* Ge(100)-(2×1), with one H on each dimer atom, Cl atom (in ClMoO2; bonded to Mo) of the adsorbed product of the step Ge-H* + MoO2Cl2 → Ge-MoO2Cl* + HCl, coverage 0.78 per nm²: PBEsol ΔSCF on r2SCAN+rVV10 geometries (remark: its lab check passed, but had no case like this; the product may have lower forms; less sure, as electrons probably drifted into a level that the hole pulls down) binding energy E<sub>b</sub> of the chlorine 2p3/2 level with respect to the vacuum level of the surface without adsorbates (calibrated to one measured line) 203.77 eV
* reaction Al(N(CH3)2)(CH3)2* → Al(N(CH3)2)(CH3)* + CH3* on Al/Sc-terminated Al3Sc(111): rev-vdW-DF2 (remark: this method puts whole depositions too far uphill) reaction energy with each species adsorbed separately -0.11 eV
* GaInZnO<sub>4</sub> (R3m), N incorporated on the O sublattice, ordered structure, O site coordinated by 3 Ga and 1 Zn, neutral charge state, 1 unpaired electron, directionally averaged: HSE06 (partly with r2SCAN force constants) + T-matrix and Boltzmann transport (remark: the same calculation in r2SCAN missed its lab check; leaves out scattering by the defect's spin or reorientation; the real, disordered material conducts heat much less well) lattice contribution to the thermal conductivity at 300 K with 1 × 10¹⁷ defects per cm³ 25.4 W/(m K), κ<sub>L</sub> at 300 K with 1 × 10¹⁸ defects/cm³ 25.4 W/(m K), phonon contribution to the thermal conductivity at 300 K with 1 × 10¹⁹ defects per cm³ 25.4 W/(m K), lattice thermal conductivity (LTC) with 1 × 10^20 defects/cm^3 at T = 300 K 25.0 W/(m K), phonon heat conductivity for 1 × 10²¹ defects per cubic centimeter at 300 K 22.4 W/(m K)
* InAl7N8 (Cm), interstitial As, an ordered alloy, with the pure elements as reservoirs: HSE06 (remark: a lower state may be missing; the guest may have taken a host atom's site; an unsure finite-size correction; not checked against measurements) formation energy at the VBM for charge state +5 -0.66 eV
* Si, N–Sn complex (N<sub>i</sub>–Sn<sub>Si</sub>), lowest-energy structure taken separately for each charge: HSE06 lowest diagonal component of the elastic dipole tensor in its principal axes, for charge state -1 and a Fermi level at the valence band edge (positive if it swells the crystal) -3.6 eV, intermediate principal value of the elastic dipole tensor (positive = expansive) for charge state -1, Fermi level at the VBM 8.6 eV, P<sub>max</sub>(q = -1, E<sub>F</sub> = E<sub>VBM</sub>), largest eigenvalue of the elastic dipole tensor (positive = expansion) 19.4 eV
* zinc-blende GaAs (F-43m), interstitial H, charge 0, spin 1/2, about C3v symmetry, nucleus: As with 4 Ga at 2.44 to 2.45 Å, 8.54 Å from the atom with the most spin, mean of 3 alike: HSE06 (remark: this charge is never the stable one; the isotropic part lacks core polarization; in a test radical the isotropic part was over 25% off the all-electron value) ⁷⁵As hyperfine principal component A<sub>1</sub> (ordered by increasing magnitude) 41.0 MHz, intermediate-magnitude principal value of the ⁷⁵As hyperfine tensor 41.8 MHz, largest-magnitude principal value of the ⁷⁵As hyperfine tensor 49.9 MHz
* SiO<sub>2</sub>(101) surface in the α-cristobalite phase with a silanol number of 4.9 OH/nm² (single silanols), etch step (*O)3Si(NH2) + H2O(g) → (*O)2Si(NH2)(OH) + *OH (H2O breaking the Si-O back bond), in-plane cell area of 1.63 nm²: r2SCAN+rVV10 theoretical initial thin-slab band gap including surface states 6.04 eV, theoretical thin-slab band gap including surface states at the transition state 5.53 eV, theoretical thin-slab band gap including surface states with the products adsorbed 5.72 eV
* gaseous W(CH3)6, 10 Pa in 100 Pa of N2: unimolecular rate theory on r2SCAN-D4//PBE0-D3(BJ) (remark: the same calculation in ωB97M-V missed its lab check on main-group rates) log10(k<sub>max</sub> / s⁻¹) for total one-step unimolecular decomposition at 100 °C, with k<sub>max</sub> an upper bound 0.5, log10(k<sub>max</sub> / s⁻¹) for total one-step unimolecular decomposition at 200 °C, with k<sub>max</sub> an upper bound 4.3, log10(k<sub>max</sub> / s⁻¹) for total one-step unimolecular decomposition at 300 °C, with k<sub>max</sub> an upper bound 5.9, log10(k<sub>max</sub> / s⁻¹) for total one-step unimolecular decomposition at 400 °C, with k<sub>max</sub> an upper bound 6.5, minimum possible temperature for the overall single-step unimolecular decomposition rate to reach 0.01 s⁻¹ 60 °C